rutile SnO2, O self-interstitial, charge +1, spin 1/2, about C1 symmetry, nucleus: Sn with 7 O at 1.94 to 2.34 Å, 2.28 Å from the atom with the most spin | DD-PBE0 on HSE06 geometries (remark: the isotropic part lacks core polarization) | ¹¹⁹Sn isotropic hyperfine parameter -7.44 MHz | A_dip(¹¹⁹Sn) (A∥ = A_iso + 2A_dip) 0.38 MHz